crystal & case & functional & remark & E$_{seg}$ relative to a substitutional site in bulk Ag (negative if bound) [eV] \\
\hline
Te at the Σ9 symmetric tilt grain boundary with [1$\bar{1}$0] tilt axis and (221) habit plane in fcc Ag & replacing the least crowded silver atom, one solute atom for every 0.76 nm² & r2SCAN & this method missed its lab check & -0.25 \\